Computed values

Compound; Space group; Case; Theory; Remark; Result; lab value
Cs2LiYI6; Fm-3m; +2% uniaxial deformation along [110]; HSE06; doubtful; mh* (harmonic average over directions) 0.914 m_0; -
Ru3Co2Rh3; Pmm2; +4.5% shear strain between [010] and [001]; PET-OMat-S (machine-learned potential); -; "elastic strain energy 8.200 meV atom⁻¹; stress in shear 4.416 GPa"; -
H6InGaN2F6; Cm; biaxially strained by +1% in the (001) plane; r2SCAN; -; calculated minimum direct energy gap 5.592 eV; -
ThZrTiO6; Cm; -0.8% uniaxial deformation along [100]; r2SCAN+rVV10; doubtful; electron band mass 3.70 m_0; -
Cr4Co2CAs; P-3m1; -; r2SCAN; -; mean atomic volume 11 Å^3/atom; -
6H-silicon carbide; -; +2.25% [1-100]/[11-20] shear strain; optB88-vdW; -; mh* (harmonic average over directions) 0.715 m_0; SiC (6H, P63mc): hole mass 1 m_e (p-type, Hall measurements)
AlGaTe2; Cm; +3% biaxial strain in the (001) plane; HSE06+D3; -; calculated band gap 1.1 eV; -
HfPd2In; P4/mmm; biaxially strained by -0.8% in the (001) plane; PBEsol; -; lowest optical phonon frequency at Γ (imaginary shown as negative) 89.30 1/cm; -